Simulation summary

| Compound | Space group | Case | Theory | Result | experimental value |
|---|---|---|---|---|---|
| ordered ScZr0.5Ti0.5Au4 | No. 139 | - | r²SCAN | electronic density of states near the Fermi level (within about 0.4 eV) 0.360 states/eV per atom; spin polarization ratio near the Fermi energy 17.23 %; maximum site-projected spin moment 0.888 μB | - |
| Hf2Si3C5 | No. 44 | - | r²SCAN | volume 11.5 Å^3/atom | - |
| KI2 | No. 12 | - | HSE | ΔEf -1.16 eV/atom | - |
| VHf2S3Se3 | No. 156 | - | TASK | electronic density of states near the Fermi level (within about 0.2 eV) 0.230 states/eV per atom; spin polarization ratio near the Fermi energy 82.74 %; maximum site-projected spin moment 1.749 μB | - |
| rock salt SrO | No. 225 | uniaxial ε_[001] = +2.25%, ε⊥ = 0 | HSE06+BSE | binding energy of the lowest Q = 0 exciton 0.436 eV; spectral position of the lowest-energy bright exciton 4.395 eV; refractive index at λ = 589 nm from the Bethe–Salpeter equation 2.072 | unstrained SrO (Fm-3m): refractive index = 1.87 (average index) |
| ordered Ba0.5Sr0.5Au2AgZn2 | No. 12 | under 1.5 GPa | r²SCAN | frequency of the lowest Γ-point optical mode (negative values denote imaginary frequencies) 41.84 1/cm | - |
| HfV3P2 | No. 107 | -0.75% isotropic strain within the (110) plane | PET-OMAD-S (machine-learned potential) | total energy per atom referenced to zero strain 2.148 meV per atom; average in-plane stress (tensile positive) -3.389 GPa | - |
| B5N4P | No. 82 | +1.6% [001] uniaxial strain | HSE06+BSE | refractive index at λ = 589 nm from the Bethe–Salpeter equation 2.405 | - |